Simulation summary

crystal & space group & system & functional & remark & result \\
\hline
La$_{2}$Cu$_{9}$Mn$_{3}$P$_{7}$ & P$\bar{6}$ & Te$_\text{P}$ (next to 3 Cu and 6 Mn), substituted fraction x = 1/14 & HISS & not the ground state & total magnetization of the cell 29.13 μB; highest spin magnetic moment among all atomic sites 4.413 μB \\
Cu$_{2}$SnCl$_{6}$ & R3 & I$_\text{Cl}$ (site 2 of 2), substituted fraction x = 1/24 & optPBE-vdW & - & substitution energy E$_{sub}$ 0.64 eV \\